According to r2SCAN+rVV10, BaGa2Te4 [Fddd] has a calculated density of 5.30 g/cm3, a signed distance to the hull of all other phases (positive above) of 9 meV per atom and a cohesive energy per atom of 3.54 eV per atom.
According to HSE06, Gd2Lu2ScH5O5 [I-4m2, No. 119] has a total magnetic moment per atom of 0.0 Bohr magnetons per atom.
At the evGW0 level, ZnIn2(P2S6)2 [P2, No. 3] shows a theoretical energy gap of 3.1 eV.
At the r2SCAN+rVV10 level, Ba2CaCu2Si2 [Immm, No. 71] shows a bulk modulus B of 35 GPa.
According to r2SCAN, Pd4HgZn2Bi [I4/mmm, No. 139] has a bulk modulus B of 124 GPa.
At the r2SCAN level, RuNb8O9 [Pmmm, No. 47] (remark: the magnetic order is undecided) shows a total magnetic moment per atom of 0.0 Bohr magnetons per atom.
At the r2SCAN level, GaRhTeO6 [P42nm] shows a shear modulus G of 102 GPa and a modulus of elasticity of 267 GPa.
At the PBEsol level, ZrNiAs [Pnma] shows a calculated density of 8.31 g/cm3, a signed distance to the hull of all other phases (positive above) of -28 meV per atom and a DOS at EF of 0.48 per eV per atom.
According to r2SCAN, the (111) surface of Mo2N [Cmcm] has a WF of 4.5 eV. Measurements on Mo2N (phase not stated) find a work function of 5.33 eV.
According to r2SCAN, ZnBeScAlO5 (010) [Pbam, No. 55] has an E_surf of 1.7 J/m2.
According to r2SCAN+rVV10, Y8C3N [R-3m] has a shear modulus G of 33 GPa and a modulus of elasticity of 85 GPa.
According to r2SCAN, RbPb26Se26F [Fm-3m, No. 225] has a bulk modulus B of 48 GPa.
According to r2SCAN+rVV10, ordered WTe0.5Se1.5 [Pm, No. 6] has a cell volume per atom of 22 Å3/atom.
At the r2SCAN+U level, ScTi2O5 [Cc, No. 9] shows a cell volume per atom of 11 Å3/atom.
According to r2SCAN, CsTiS2 [Immm] has a calculated density of 3.10 g/cm3 and a cohesive energy per atom of 4.43 eV per atom.
At the r2SCAN level, La2Th2UO10 (0001) [R-3m, No. 166] shows an E_surf of 0.9 J/m2.
At the the Wannier-Mott model (on r2SCAN's masses and permittivity) level, ordered MgTe0.75Se0.25 [P-4m2, No. 115] (remark: by the Wannier-Mott model) shows a theoretical excitonic binding energy entering the optical bandgap of 0.10 eV.
According to r2SCAN+rVV10, a Cu interstitial (Cu_i) in Mg3Sc6Zr2Te14Se2 [R3m, No. 160] (remark: in a cell of 27 atoms) has a volume occupied by a single inserted Cu atom of -2.6 Å³.
According to r2SCAN, Ca3BiCuTi3O12 [P1, No. 1] has a cell volume per atom of 11 Å3/atom.
According to r2SCAN+rVV10, Sr4LaAsSe4 [I4/m, No. 87] has a shear modulus G of 33 GPa and a modulus of elasticity of 81 GPa.
At the r2SCAN level, a neutral O vacancy in Pb3CdRu4O14 [Pmna] (O-rich) shows an energy of formation of 0.3 eV.
At the r2SCAN level, Al2Si2O7 [Fd-3m] shows a total magnetic moment per atom of 0.0 Bohr magnetons per atom.
At the HSE06 level, Rb2Sb3 [Fmmm, No. 69] shows a theoretical smallest direct band-gap energy Eg,dir of 0.34 eV and a bandgap calculated with spin–orbit coupling (SOC) of 0.33 eV.
According to r2SCAN, Ir4Ge3B [Pm, No. 6] has a total magnetic moment per atom of 0.0 Bohr magnetons per atom.